First-principles data

crystal	symmetry	system	method	ionization potential [eV]
Y5Ru2O12	C2/m	(11-2) surface, ending in O over RuO4, from the bulk band edges	HSE06	6.37
(110) tetragonal rubidium tetrachlorocadmate surface	No. 139	top layer half a plane of Cl, then Rb$_{2}$CdCl$_{2}$, from the bulk band edges	r²SCAN+rVV10	7.50
BaAu2SnS4	C2221	(010) surface, ending in Ba over 2 S, from the bulk band edges	r²SCAN+rVV10	3.33
(001) monoclinic SnN$_{2}$Se$_{2}$ surface	No. 12	top layer N, then N, from the bulk band edges	HSE06	6.48
(11$\bar{1}$) monoclinic AgPdZr$_{2}$F$_{11}$ surface	No. 12	top layer F, then AgF and F, from the bulk band edges	HSE06	7.20
(010) orthorhombic InGaS$_{3}$ surface	No. 36	top layer S, then S and Ga, from the bulk band edges	r²SCAN+rVV10	6.97
(0001) hexagonal Ba$_{3}$PN surface	No. 194	top layer half a plane of N, then Ba$_{3}$P, from the bulk band edges	r²SCAN+rVV10	3.42
SnGe3Te4	Pmn21	(100) surface, ending in Ge2Te2 over SnGeTe2, from the bulk band edges	HSE06	4.50